DFT results

r2SCAN on HSE06 geometries gives a La_Al-La_Al pair in sapphire (Al2O3) (charge -1, spin 1/2, about C1 symmetry, nucleus: O with 3 Al at 1.81 to 2.01 Å and 1 La at 2.45 Å, 2.45 Å from the atom with the most spin) a quadrupole coupling eQVzz/h of ¹⁷O of 3.65 MHz and a net spin on the atom (in its Voronoi cell) of 0.062 electrons.
rev-vdW-DF2 predicts that loss of a C atom from CCCHCHCC* to the Rh(100) surface, leaving CCHCHCC* + C* (remark: not checked against measurements) has a reaction energy (each species adsorbed separately) of -0.12 eV.
rev-vdW-DF2 predicts that the reaction cyclo[C(CH3)(O)CHCHCHCH]* → (MeCp)* + O* on Pt(111) has a C-O distance in the transition state (breaking bond) of 1.97 Å, a magnitude of the transition state's imaginary frequency (rigid slab) of 356 cm-1, a net Bader charge on the adsorbate in the transition state of -0.40 e and a zero-point correction to the forward barrier of -0.06 eV.
RPBE//rev-vdW-DF2 predicts that HCO adsorbed on the (0001) surface of Ru precovered with 3.1 Me-amd per nm² (1.59 nm² cell, Me-amd: N,N'-dimethylacetamidinate) (remark: the same calculation in rev-vdW-DF2 missed its lab check on clean surfaces; an adsorbed state may be short-lived) has a formation energy (against CH4(g), H2O(g) and H2(g)) of 2.70 eV.
ωB97M-V/SMD//B3LYP-D4 predicts that the Si-Si bond of the SiGe cluster model Si(OH)3-Si(SiH3)(GeH3)2 undergoing oxidation by peroxyacetic acid in aqueous solution (stepwise oxidative pathway, 1 M etchant, 3 added explicit waters) (remark: this method missed its lab check) has a gas-phase electronic part of the Gibbs energy barrier at 25 °C of 3.8 kJ/mol, a continuum solvation part of the Gibbs energy barrier at 25 °C of 1.5 kJ/mol, a zero-point part of the Gibbs energy barrier at 25 °C of 3.2 kJ/mol, a thermal enthalpy part of the Gibbs energy barrier at 25 °C of -3.6 kJ/mol and an entropic (-TΔS) part of the Gibbs energy barrier at 25 °C of 65.7 kJ/mol.
r2SCAN gives an O atom (bonded to 3 In; 3.47 Å from the defect) at interstitial H (charge -1; as H on metal; nearest metals In at 1.8 Å, In at 2.3 Å, Ga at 2.4 Å, Ga at 2.6 Å and Ga at 2.9 Å) in amorphous indium-gallium oxide (3:1 In:Ga) (remark: such values missed their lab check; a learned potential made the glass; it may ionize in a larger cell; usually not the lowest form at this charge) a quadrupole coupling C_Q of ¹⁷O of 3.84 MHz and a field-gradient asymmetry η of 0.26.
HSE06 on r2SCAN geometries predicts that an In atom (bonded to 5 O at 2.05 to 2.23 Å) in amorphous In-Zn oxide (In:Zn = 2:1) (defect-free, quenched sample 7) (remark: such values missed their lab check, which had only other elements; a learned potential made the glass) has a quadrupole coupling C_Q of ¹¹⁵In of -164 MHz.
r2SCAN predicts that rock-salt ZnO co-doped with 8.33 at.% Na and 8.33 at.% Al (cation basis) (zero stress, one Zn40Na4Al4O48 special quasirandom structure (SQS)) (remark: the same calculation in r2SCAN+rVV10 missed its lab check) has an energy relative to the wurtzite phase of 111.7 meV per formula unit.